formula, symmetry, system, theory, remark, result
InLiO2, No. 123, -, rev-vdW-DF2, without LO-TO splitting, highest optical phonon frequency at Γ 654 cm⁻¹
AlNi, No. 166, uniaxial strain ∥ [1-100]: -1.6%, MACE-MPA-0 (machine-learned potential), -, elastic strain energy 1.217 meV atom⁻¹; uniaxial stress σ (positive in tension) -1.856 GPa
CrLi2Se2, No. 115, -, r²SCAN, without LO-TO splitting, highest optical phonon frequency at Γ 405 cm⁻¹
GaIn2P2As, No. 44, -, r²SCAN, -, unit cell dimension a 4.116 Å; lattice parameter b 12.31 Å; cell length c 5.838 Å; density 4.898 g cm⁻³; mean nearest-neighbor separation 2.444 Å
Sn2As2O7, No. 14, -, PBEsol, -, formation energy from the elements -1.3 eV atom⁻¹
SnZrHf2O8, No. 12, -, MACE-MPA-0 (machine-learned potential), without LO-TO splitting, highest optical phonon frequency at Γ 642 cm⁻¹
TlNaO2, No. 166, -, PET-MAD-S 1.6 (machine-learned potential), -, V/N 13 Å³/atom
BaCaGa2Bi2, P2/m, +2.4% uniaxial strain along [100], PBEsol, -, density of states within about 0.2 eV of the Fermi energy 0.370 states/eV per atom; elastic strain energy 1.922 meV atom⁻¹; uniaxial stress σ (positive in tension) 0.855 GPa
BiSbTe3, No. 10, uniaxial strain ∥ [010]: +3%, HSEsol, -, calculated E_g^dir 0.303 eV
ordered Hf0.75Zr0.25O2, No. 38, uniaxial strain ∥ [100]: +1.6%, LDA (VWN), -, effective mass of electrons 0.81 m_e
Hf6GaPb, Pm-3, -, LDA (VWN), -, density of states within about 0.2 eV of the Fermi energy 1.055 states/eV per atom
PtCoFe6, No. 123, +3% isotropic strain within the (001) plane, PBEsol, -, magnetization M 2.3 Bohr magnetons per atom
ordered In0.25Al0.75As0.25Sb0.75, No. 160, -, SevenNet-l3i5 (machine-learned potential), -, bulk modulus K 47 GPa
SnZnCu2S4, No. 121, uniaxial strain ∥ [001]: -1.6%, PBEsol, -, elastic strain energy 0.858 meV atom⁻¹; uniaxial stress σ (positive in tension) -0.826 GPa
Co3NiCu2, Cm, -, MACE-MPA-0 (machine-learned potential), -, V/N 11 Å³/atom
Al4P3As, P-4m2, "+2.25% biaxial strain in the (001) plane, other dimensions held", PBE, -, minimum optical phonon frequency ω_min at the Γ point (imaginary modes negative) 99.53 cm⁻¹; average ε_∞ 8.647; zero-frequency electronic refractive index (directional average) 2.941
CdAs, No. 61, -, optB86b-vdW, doubtful: it includes the strain energy of another functional's geometry, formation energy from the elements 0.0 eV atom⁻¹
GaV3Ta3Ge, No. 146, -0.75% isotropic strain within the (10-10) plane, PBEsol, -, cell length c 8.390 Å; density 11.62 g cm⁻³; mean nearest-neighbor separation 2.523 Å; shortest bond length from V to its first coordination sphere 2.444 Å; d_max from V to its first coordination shell 3.219 Å; ε_⊥ (normal to the (10-10) plane) 0.994 %
PbBaO2S, No. 123, -, MACE-MPA-0 (machine-learned potential), -, c44 16.61 GPa; Hill-averaged Poisson ratio 0.264; longitudinal acoustic velocity (polycrystalline average) 3.584 km s⁻¹; polycrystalline transverse sound velocity 2.031 km s⁻¹; θ_D from the mean sound velocity 245.8 K
B32 InLi, -, -, r²SCAN, without LO-TO splitting, highest optical phonon frequency at Γ 282 cm⁻¹
ordered Bi2S1.5Te1.5, -, "sheet, uniaxial strain of +2% in the sheet plane, transverse to the shortest primitive vector", PBEsol, -, direction-averaged hole mass m_h (harmonic mean) 0.665 m_e; elastic strain energy 1.793 meV atom⁻¹; 2D uniaxial stress σ (positive in tension) 1.077 N/m
MoIrO4, No. 65, under 10 GPa, PBE, not the ground state, V/N 11 Å³/atom
InGa2P3, Imm2, at 1 GPa, PBEsol, -, unit cell dimension a 3.923 Å; lattice parameter b 11.79 Å; cell length c 5.572 Å; density 4.475 g cm⁻³; mean nearest-neighbor separation 2.372 Å; mean distance between the phosphorus site and the 4 closest atoms 2.410 Å
MoSeTe, P-6m2, -2% biaxial strain in the (0001) plane, rev-vdW-DF2, -, V/N 22 Å³/atom